| Formula | Space group | Case | Method | Remark | Result |
|---|---|---|---|---|---|
| rutile TiO2 supercell (12 formula units) containing 1 oxygen vacancy and 2 Dy substituting for Ti | - | lowest-energy configuration found, relaxed to zero stress, space group P1, ideal rutile axes with a ≤ b, single domain at 0 K and constant strain | DFT (PBEsol) | the same calculation in r2SCAN+rVV10 missed its lab check; the rutile cell is partly reconstructed; the rutile cell can't hold a distortion that may lower it; the cell is polar, so this may be a frozen ferroelectric's response; undoped rutile TiO2 comes out much too soft | large-signal ε_r (E ∥ c, ±1 MV/cm) 58.7; field-induced polarization at 1 MV/cm along c (stiffer field polarity) 4.28 μC cm⁻²; energy-storage density W at E = 1 MV/cm (E ∥ c, stiffer polarity) 2.08 J/cm³; induced polarization at 1 MV/cm in the softer direction along the c axis 5.94 μC cm⁻²; stored energy density at 1 MV/cm along c (softer field polarity) 3.28 J/cm³ |
| pristine anatase TiO2(101) | - | ordered monolayer of the amine C6H7N (R-NH2 → RNH2*, R = phenyl), 3.45 molecules/nm², 2 per cell | rev-vdW-DF2 | this kind of calculation missed its lab check | film thickness from the topmost atom of the uncoated substrate to the topmost atom of the monolayer, ignoring hydrogen 4.1 Å |
| amorphous InGaZnO4 quenched at 3 K/ps | - | O atom (neighbours Ga at 1.87 Å (which has 4 O), In at 2.13 Å (5 O), Zn at 2.15 Å (5 O), In at 2.55 Å (6 O); 3.91 Å from the defect) at interstitial H (charge -1; as H on metal; nearest metals Zn at 1.6 Å, Zn at 1.8 Å, Ga at 3.0 Å, Zn at 3.4 Å and Zn at 3.4 Å) | r2SCAN ΔSCF | not checked against measurements; a learned potential made the glass; usually not the lowest form at this charge; includes a lasting rearrangement of the glass; without the cell's charged background, about 0.2 eV higher per unit of positive charge | core-electron binding energy shift ΔCEBE of O 1s from the O mean in the defect-free film -0.17 eV |
| hydroxylated m-ZrO2(-111) slab carrying 4.5 bridging OH per nm² | - | butanal adsorbed, 1.33 nm² surface unit cell | r2SCAN+rVV10 | not checked against measurements; includes a rearrangement of the surface | molecular adsorption energy (negative if bound) -1.24 eV |
| substitutional F at the O site in a-InGaZnO with In:Ga:Zn = 2:2:1 | - | oxygen site, original nearest neighbors: Ga 1.83 Å, Zn 1.99 Å, In 2.18 Å | HSE06 hybrid DFT | a learned potential made the glass; not checked against measurements; one site in one model | (+1/-1) thermodynamic transition level below the conduction band edge -0.97 eV |
| gas-phase dissociative ionization e⁻ + CuCp(C2H4) → CuCp⁺ + C2H4 + 2 e⁻ | - | - | PBE0-D3(BJ)//ωB97X-D3(BJ) | not checked against measurements | 0 K thermochemical threshold energy 9.26 eV |
| O vacancy occupied by a single H atom in amorphous In-Ga-Zn-O (In:Ga:Zn = 3:1:1) | - | Fermi level at the CB minimum, reservoirs ½O2 and ½H2 | HSE06 (relaxed in HSE06) | a learned potential made the glass; not checked against measurements; some of its traps are shallow in r2SCAN, and may ionise in a larger cell | formation energy spread (1σ) over sites at charge -1 0.66 eV |
| zinc-blende phase of AlN in which beryllium substitutes for 4.17% of the cations and oxygen for 4.17% of the anions | - | stress-free, Al46Be2N46O2 SQS supercell, one configuration | r2SCAN meta-GGA | not checked against measurements | a-axis lattice constant 4.357 Å |
| Mo | Im-3m | Rh(Mo) | RPBE on r2SCAN geometries | not checked against measurements | impurity formation energy of Rh with μ_Rh = E_bulk(Rh) 0.52 eV |
| the Σ43 (335)[1-10] symmetric tilt grain boundary in fcc Ag | - | - | r2SCAN meta-GGA | a lower structure may exist; may depend on the cell's size | minimum Ag-Ag distance 2.73 Å |
| polar orthorhombic (Pca21) Hf0.5Zr0.5O2 with S on 3.12% of the anion sites | - | stress-free, Hf16Zr16O62S2 SQS supercell, one configuration | r2SCAN meta-GGA | not checked against measurements | calculated energy gap (counting any defect levels) 3.10 eV |
| the gas-phase dissociative ionization e⁻ + BMe2(SMe) → BMe2⁺ + SMe + 2 e⁻ | - | - | B2GP-PLYP-D3(BJ)//ωB97X-D3(BJ) | not checked against measurements | 0 K thermochemical threshold energy 10.48 eV |
| bare Rh(111) | - | surface Rh atom (bonded to 9 Rh, and to Ru of the adsorbate; level with the adsorbate-free surface's top heavy atom) beside intact adsorbed RuO4, coverage 1.01 per nm² | PBEsol ΔSCF on r2SCAN+rVV10 geometries | its lab check passed, but had no case like this; partly dissociated, with a bond stretched by over 18%; at best metastable, as a reacted form is lower | Rh 3d5/2 BE (vs. E_F, one-point calibration to experiment) 307.07 eV; Rh 3d5/2 relative binding energy (substrate line set to zero) -0.15 eV |
| Ti(OiPr)4 adsorbed on TiN(111), with a full layer of O in the places of the next N, and H on one O in three | - | molecular adsorption, coverage 0.62 nm⁻² | rev-vdW-DF2 | an idealized termination | shortest bond from adsorbate Ti to surface O 2.23 Å |
| clean (110) surface of tungsten | - | HfCl4 adsorbed on a full inhibitor layer of trimethylamine (bound by NMe3 → C3H8N* + ½ H2; 3.4 per nm²), 1.48 nm² surface unit cell | rev-vdW-DF2//r2SCAN+rVV10 | not checked against measurements; it binds more strongly between the inhibitors | molecular adsorption energy (negative if bound) -0.41 eV |
| interstitial H in amorphous In-Zn oxide (In:Zn = 5:1) | - | 174-atom sample no. 3 | r2SCAN meta-GGA | a learned potential made the glass; not checked against measurements; the RPA puts such levels lower in energy | thermodynamic transition level (+1/-1) below E_C (most favorable site per charge state, only hydride configurations at q = -1) -1.35 eV |